Computed values

* tetragonal Mg2PbO4 (P4122), compare: structure: PBEsol PBEsol equilibrium volume 12.30 Å³/atom, PBEsol formation enthalpy ΔHf at 0 K -1.954 eV per atom